First-principles data

[GGA-PBEsol] tetragonal VPtGa [I4mm, #107]: B_0 = 203 GPa
[Stillinger-Weber (force field)] Hg3Zn2Te5 [R3m]: B_0 = 47 GPa
[PET-OMat-S (machine-learned potential)] tetragonal MnPt8 [I4/mmm, #139]: B_0 = 209 GPa
[GGA-PBEsol] MgCd2STe2 [Cm]: B_0 = 45 GPa